the gas-phase reaction Cu(hfac)2 → Cu(hfac)(CF3) + CF3C(O)CHCO, hfac: hexafluoroacetylacetonate by optB88-vdW//PBE0-D3(BJ) (remark: not checked against measurements) → ΔrH(298 K) 204.4 kJ mol⁻¹
non-crystalline InGaZnO4 formed by cooling at 270 kelvin per picosecond, O atom (bonded to 1 In, 2 Ga and 1 Zn; 3.58 Å from the defect) at interstitial H (charge +1; as a hydroxyl; nearest metals Ga at 2.3 Å, Ga at 2.5 Å, In at 3.2 Å, Ga at 3.4 Å and In at 3.5 Å) by LAK on r2SCAN geometries (remark: such values missed their lab check; a learned potential made the glass; includes a lasting rearrangement of the glass) → ¹⁷O quadrupole coupling C_Q (eQV_zz/h) -1.49 MHz
surface reaction CH2CC* → CHCC* + H* on the Si-terminated IrSi(011) surface (axes b < a < c) by optB88-vdW//rev-vdW-DF2 (remark: the same calculation in rev-vdW-DF2 missed its lab check) → transition-state energy relative to the adsorbed reactant 1.25 eV
amorphous mixed oxide of indium, gallium and zinc in the atomic proportions 5:1:3, O atom (bonded to 1 Ga and 2 Zn at 1.82 to 2.00 Å), defect-free, quenched sample 4 by HSE06 on r2SCAN geometries (remark: such values missed their lab check; a learned potential made the glass) → ¹⁷O quadrupole coupling C_Q (eQV_zz/h) 4.62 MHz
one Re atom on a suspended graphene membrane with two adjacent carbon atoms missing, where it lands by r2SCAN+rVV10 (remark: this method missed its lab check) → atom-to-midplane distance of the sheet 0.84 angstrom
an extra Be atom in amorphous SiO2, mean over cells' lowest sites by r2SCAN+rVV10 on r2SCAN geometries (remark: not checked against measurements; a learned potential made the glass) → transition level (+2/0) above Ev 2.78 eV
clean GaN(10-10) surface, ordered monolayer of the thiol C18H38S (R-SH → RS* + H*, R = octadecyl, H* on a surface anion), 2.43 molecules per nm², 2 per cell by r2SCAN+rVV10 on rev-vdW-DF2 geometries (remark: not checked against measurements) → average reaction energy per adsorbate (uncoated surface and gas as reference, negative = favourable) -4.32 eV
gaseous AlMe(SH)⁺, singlet, cation of: methyl(sulfanyl)aluminium by ωB97X-D3(BJ) → distance between the aluminum and carbon atoms 1.903 angstrom, distance between the aluminum and sulfur atoms 2.106 angstrom, bond angle ∠(C–Al–S) 178 degrees
amorphous indium zinc oxide with an atomic In:Zn ratio of 1:3, H atom (of a hydroxyl; nearest O at 1.011 and 1.59 Å; its O has Zn at 1.97 Å (which has 5 O), In at 2.10 Å (6 O)) at interstitial H (charge +1; as a hydroxyl; nearest metals Zn at 2.3 Å, In at 2.5 Å, Zn at 2.7 Å, Zn at 2.7 Å and Zn at 2.8 Å) by r2SCAN (remark: such values missed their lab check, which had only other elements; a learned potential made the glass; includes a lasting rearrangement of the glass) → ²H quadrupolar coupling constant (C_Q) 0.168 MHz, EFG asymmetry parameter η 0.06
atomic Al adsorbed on Al/Ni-terminated NiAl(110) precovered with 12.2 Al per nm², 1.64 nm² cell by rev-vdW-DF2 (remark: the surface itself rearranges) → net Bader charge of the adsorbate -0.03 e, adsorption-induced work function shift Δφ -0.05 eV, highest harmonic vibrational frequency of the adsorbate 232 cm-1
Rh [Fm-3m], randomly placed P atoms on Rh sites, 12.0 per 100 lattice sites by r2SCAN on PBEsol geometries (remark: many defects may have changed form on relaxing) → electronic density of states at the Fermi energy, N(EF) 1.1 states/(eV atom)
monoclinic hafnium oxide, point defect As_{Hf}, charge -2, spin 1/2, about C1 symmetry, nucleus: O with 3 Hf at 2.04 to 2.14 Å, 2.86 Å from the atom with the most spin by r2SCAN on HSE06 geometries (remark: this charge is never the stable one) → ¹⁷O CQ 0.89 MHz, spin-up minus spin-down electron count in the atom's Voronoi cell 0.015 electrons
the gas-phase reaction AlHI2 → AlI + HI by transition-state theory on PBE0-D3(BJ) with Lindemann falloff (remark: the same calculation in ωB97M-V missed its lab check on main-group rates) → base-10 logarithm of the reaction rate constant in s⁻¹ at 300 °C in N2 at 100 Pa -8.8
amorphous In-Ga-Zn oxide (In:Ga:Zn = 4:1:1), H atom (neighbours In at 2.05 Å (which has 4 O), In at 2.06 Å (4 O), In at 2.32 Å (5 O); nearest O at 2.62 and 2.62 Å) at an O vacancy holding two H (charge 0; as two H on metals; the missing O was bonded to 4 In; nearest metals In at 2.2 Å, In at 2.2 Å, In at 2.2 Å, In at 2.3 Å and In at 3.7 Å) by r2SCAN (remark: such values missed their lab check, which had only other elements; a learned potential made the glass; includes a lasting rearrangement of the glass) → ²H quadrupolar coupling constant (C_Q) 0.026 MHz, EFG asymmetry parameter η 0.55
Tl-doped Ge (Fd-3m, 6.8×10²⁰ cm⁻³, 1.56 at.% substitutional Tl), periodic array of neutral dopants, at the undoped r2SCAN lattice, no spin-orbit coupling, conduction band edge taken at L by LAK on r2SCAN geometries (remark: not checked against measurements) → CBM-referenced Gamma-valley energy of the dopant-free host 0.032 eV, doping-induced change in the conduction valley offset EΓ − Ec -0.005 eV, Ec(0.81 ΓX) − E_CBM in the undoped host 0.301 eV, shift in CB valley position relative to EC after doping, at 0.81 of the distance from the zone center to X 0.001 eV
La dopant on the Hf site at the 180° (100) domain wall in orthorhombic Pca2_1 Hf0.5Zr0.5O2, with the tetragonal pattern kept and the polar layers in register, cations ordered in planes that alternate along c, charge -1, defect at (0, 0, 0) of the non-polar parent's cell, one defect per 51 Å² of wall, wall moving with oxygen staying in its cation tetrahedron by LDA on r2SCAN+rVV10 geometries (remark: not checked against measurements; the fixed cell favours places midway through a step; depends on the cell's width; uncorrected for its images' field, which can attract the wall) → overall energy barrier for the domain wall to pass the defect, easier direction 0.389 eV, ΔE_barrier for the DW to pass the defect, overall, harder direction 0.390 eV